{"compound": "amorphous InGaZnO4 of low density (5.53 g/cm³)", "system": "Zn atom (bonded to 4 O; 3.09 Å from the defect) at interstitial H (charge -1; as H on metal; nearest metals Ga at 1.6 Å, Zn at 2.0 Å, Ga at 2.6 Å, Zn at 3.1 Å and In at 3.2 Å)", "method": "LAK on r2SCAN geometries", "remark": "such values missed their lab check; a learned potential made the glass; usually not the lowest form at this charge", "⁶⁷Zn NMR quadrupolar coupling parameter C_Q [MHz]": 19.1}
{"compound": "amorphous ternary oxide containing indium and zinc in a mole ratio of 2 to 1", "system": "Zn atom (bonded to 4 O; 3.68 Å from the defect) at an O vacancy holding one H (charge +1; as H on metal; the missing O was bonded to 3 In; nearest metals In at 1.8 Å, In at 2.1 Å, In at 3.5 Å, In at 3.6 Å and In at 3.6 Å)", "method": "r²SCAN", "remark": "such values missed their lab check; a learned potential made the glass; includes a lasting rearrangement of the glass; the sign means little, as η is near 1", "⁶⁷Zn NMR quadrupolar coupling parameter C_Q [MHz]": 20.9, "electric field gradient asymmetry parameter": 0.99}
{"compound": "amorphous ternary oxide containing gallium and zinc in a mole ratio of 1 to 5", "system": "Zn atom (bonded to 4 O at 1.95 to 2.33 Å), quenched sample no. 2, free of defects", "method": "r²SCAN", "remark": "such values missed their lab check; a learned potential made the glass", "⁶⁷Zn NMR quadrupolar coupling parameter C_Q [MHz]": 31.5, "electric field gradient asymmetry parameter": 0.47}
{"compound": "In-Ga-Zn oxide (amorphous, 1:3:6 metal atomic ratio)", "system": "Zn atom (bonded to 3 O; to 4 O without the defect; 2.37 Å from the defect) at an O vacancy holding one H (charge +1; as H on metal; the missing O was bonded to 1 In, 1 Ga and 2 Zn; nearest metals Ga at 1.9 Å, Zn at 2.0 Å, Zn at 2.4 Å, In at 2.8 Å and Zn at 3.6 Å)", "method": "r²SCAN", "remark": "such values missed their lab check; a learned potential made the glass", "⁶⁷Zn NMR quadrupolar coupling parameter C_Q [MHz]": 53.2, "electric field gradient asymmetry parameter": 0.25}